First-principles data

third transition state in the aqueous oxidation of the Si-P bond of Si(OH)3-PH2 (a cluster model of phosphorus-doped silicon) by peracetic acid, 3 further explicit waters, etchant at 1 mol/L, multistep oxidation; at this point: Si-P breaks and 4 H transfers / B3LYP-D4/C-PCM / Si-P distance (bond to the leaving group): 2.460 Å / magnitude of the imaginary frequency: 697 cm-1
hydroxylated monoclinic HfO2(001) surface (7.6 bridging OH/nm²), F atom (bonded to Si; F-Si 1.64 Å) of intact adsorbed SiF4, θ = 0.95 nm⁻² / PBEsol ΔSCF on r²SCAN+rVV10 geometries (remark: not checked against measurements) / core-level F 1s binding-energy shift (relative to F bonded to Si in gaseous SiF4): -3.91 eV
Hf0.5Zr0.5O2:Sn (Pca2₁, Sn on 6.25% of cation sites), film orientation (001), biaxial strain -2%, one Hf15Zr15Sn2O64 SQS, switching path: uniform, via tetragonal / LDA (remark: not checked against measurements) / switching barrier: 56.8 meV per formula unit / energy of the reversed state relative to the start, with the dopants left in place: 1.0 meV per formula unit / spontaneous polarization (half the charge switched along c): 61.1 μC/cm²
amorphous Ga-Zn oxide (Ga:Zn = 1:2), 48 Zn atoms, defect-free, quenched sample 6 / LAK on r²SCAN geometries (remark: such values missed their lab check; a learned potential made the glass) / mean size of the quadrupole coupling C_Q of ⁶⁷Zn (over all): 22.4 MHz / mean size of the quadrupole coupling C_Q of ⁶⁷Zn (over the 42 bonded to 4 O): 21.6 MHz / mean size of the quadrupole coupling C_Q of ⁶⁷Zn (over the 4 bonded to 5 O): 18.2 MHz
PtAl2 (Fm-3m), vacancy-mediated migration of Ge, Al-site species + V_Al pair, chemical-potential range cut off by elemental precipitation or spontaneous vacancies, stability against other compounds not imposed / PBEsol on r²SCAN geometries (remark: the same calculation in r2SCAN missed its lab check; diffusion in real samples may be far faster) / activation energy of diffusion with equilibrium vacancies (Pt-rich): 2.24 eV / activation energy of diffusion with equilibrium vacancies (Al-rich): 3.54 eV
NbAl3 (I4/mmm), Rh migration by the vacancy mechanism, on Al's site, paired with a vacancy of Al / RPBE on r²SCAN geometries (remark: not checked against measurements; activation energies built on it missed their lab check) / migration barrier (within the (001) plane): 1.65 eV / upper bound on the migration barrier (in all three dimensions): 1.76 eV / top of the highest hop in which the guest moves (above the lowest guest-vacancy pair): 1.65 eV
bare CoSi2(111), ending in a Si-Co-Si trilayer, surface Co atom (bonded to 7 Si, and to Ru of the adsorbate; 0.7 Å below the adsorbate-free surface's top heavy atom) beside intact adsorbed RuO4, coverage 0.91 per nm² / r²SCAN on r²SCAN+rVV10 geometries (remark: partly dissociated, with a bond stretched by over 18%; may be in another magnetic state; at best metastable, as a reacted form is lower; a bond of the surface opens) / Bader charge of Co (ground state): -0.91 e / Bader charge of Co (with the core hole, counting its charge): -0.72 e
m-ZrO2, Hf-Y pair (Hf_{Zr}–Y_{Zr}), charge +1, spin 1, about C1 symmetry, nucleus: Zr with 7 O at 2.09 to 2.18 Å, 2.18 Å from the atom with the most spin / PBEsol on HSE06 geometries / net spin on the atom (in its Voronoi cell): -0.023 electrons